Compound, Symmetry, Method, Result
tetragonal Au5Cd4, "I4/mmm, tetragonal", r2SCAN+rVV10, average DOS within approximately ±0.2 eV of the Fermi level 0.283 states/eV per atom
tetragonal Sc3O4Br, "P4/mmm, tetragonal", DFT-HSE06, volume 14.6 A^3/atom